Calculated properties

We ran r²SCAN+rVV10 on AlCuSiTe4 [I-4] and found that its magnetization M is 0.00 μ_B/atom.
We ran r²SCAN on Pt3Mg2La [P6/mmm] and found that its mean atomic volume is 19.1 Å3/atom.
We ran HSE06 on Al3CuBaSi3O12 [P-3] and found that its theoretical energy gap is 4.04 eV.
When the (110) facet of ScVO4 (scandium vanadate) [C2/m] is calculated with r²SCAN+rVV10, the ionization potential (semilocal DFT) is 7.07 eV and the electron affinity χ from a semilocal functional is 3.86 eV.
We ran r²SCAN on Ge5SeS4 [C2/m] and found that its shear modulus μ is 47 GPa and its elastic modulus is 109 GPa.
When Sn3Cd5Ge2N10 [Pna21] is calculated with r²SCAN, the mean atomic volume is 14.6 Å3/atom.
When O in an interstitial position in Ti3P-type Nb3Si is calculated with r²SCAN, the interstitial oxygen binding energy is 2.92 eV, the volume change on inserting one O atom is 7.2 Å^3 and the total magnetic moment of the cell with one extra O atom relative to the pristine cell is 0.00 μB.
When Cr2VB4 [Immm] is calculated with r²SCAN, the crystal density is 5.76 g/cm³, the decomposition energy (negative if stable) is 4 meV atom⁻¹, the crystal binding energy relative to isolated atoms is 5.78 eV per atom and the electronic DOS g(EF) is 0.60 per eV per atom.
When TaPbO2N [P31] is calculated with r²SCAN, the bulk modulus B0 is 127 GPa.
When the (101) surface of BiBO3 [P212121] is calculated with r²SCAN, the γ_surf is 0.53 J/m2.
When the (010) surface of SrSc3HfInCON [Cmcm] is calculated with r²SCAN, the WF is 1.85 eV.
When Ga2LiPN4 [I-4] is calculated with HSE06, the mean atomic volume is 10.1 Å3/atom.
When InAsO3 [Pnma] is calculated with r²SCAN, without spin-orbit coupling, over all directions, the effective mass of electrons is 0.88 mₑ.
As measured, Pb2K2O3 (I213) has a density of 5.98 g/cm³ (cubic). We ran HSE06 on Pb2K2O3 [I213] and found that its theoretical Eg (direct) is 2.50 eV, its theoretical Eg^SOC is 1.82 eV, its crystal density is 5.80 g/cm³ and its decomposition energy (negative if stable) is -54 meV atom⁻¹.
When NiCr2O7 [P-1] is calculated with r²SCAN+U, the mean atomic volume is 16.4 Å3/atom.
When NbTaO5 [Pmc21] is calculated with r²SCAN+rVV10 (remark: no self-trapped carrier was found), the EST (electron) is 0.00 eV.